At the HSE06 ΔSCF on r2SCAN+rVV10 geometries level, a C atom (bonded to 2 H, C and S) of intact adsorbed EtSH on bare Si(100) in the p(2×2) buckled-dimer reconstruction (adsorbed at an areal density of 0.85/nm²) (remark: not checked against measurements; at best metastable, as a reacted form is lower; less sure, as electrons probably drifted into a level that the hole pulls down) shows a core-level C 1s binding-energy shift (relative to C bonded to 2 H, C and S in gaseous EtSH) of -0.74 eV. At the r2SCAN ΔSCF on r2SCAN+rVV10 geometries level, a C atom (bonded to H and 2 C; one of 3 alike) of intact adsorbed pyridine on OH-terminated amorphous Al2O3 (7.2 OH nm⁻²) (adsorbed at an areal density of 0.90/nm²) (remark: not checked against measurements; one small patch, and a learned potential made the glass; the surface is metastable, as it has a lower form) shows a core-level C 1s binding-energy shift (relative to C bonded to H and 2 C in gaseous pyridine, 1.39 and 1.39 Å from its heavy neighbours) of 0.32 eV, an initial-state part of the C 1s shift (relative to C bonded to H and 2 C in gaseous pyridine, 1.39 and 1.39 Å from its heavy neighbours) of 1.16 eV and a final-state (screening) part of the C 1s shift (relative to C bonded to H and 2 C in gaseous pyridine, 1.39 and 1.39 Å from its heavy neighbours) of -0.84 eV. At the r2SCAN ΔSCF on r2SCAN+rVV10 geometries level, a C atom (in C5H13O2Si; bonded to 2 H and 2 C) of the adsorbed product of the step O-H* + Si(nPr)(OMe)3 → O-Si(nPr)(OMe)2* + MeOH on amorphous SiO2 with 4.1 OH per nm² (coverage 0.69 per nm²) (remark: not checked against measurements; one small patch, and a learned potential made the glass; the surface is metastable, as it has a lower form; the product may have lower forms) shows a core-level C 1s binding-energy shift (relative to C bonded to 2 H and 2 C in gaseous Si(nPr)(OMe)3) of 0.28 eV, an initial-state part of the C 1s shift (relative to C bonded to 2 H and 2 C in gaseous Si(nPr)(OMe)3) of 0.79 eV and a final-state (screening) part of the C 1s shift (relative to C bonded to 2 H and 2 C in gaseous Si(nPr)(OMe)3) of -0.51 eV. At the r2SCAN ΔSCF on r2SCAN+rVV10 geometries level, a C atom (in C4H10In; bonded to 3 H and C; one of 2 alike) of reacted InEt3 (split into C4H10In (on O) and C2H5 (on In)) on bare a-InGaZnO4 (adsorbed at an areal density of 0.86/nm²) (remark: not checked against measurements; one small patch, and a learned potential made the glass; other products may be lower) shows a core-level C 1s binding-energy shift (relative to C bonded to 3 H and C in gaseous InEt3) of 0.34 eV, an initial-state part of the C 1s shift (relative to C bonded to 3 H and C in gaseous InEt3) of 1.23 eV and a final-state (screening) part of the C 1s shift (relative to C bonded to 3 H and C in gaseous InEt3) of -0.89 eV.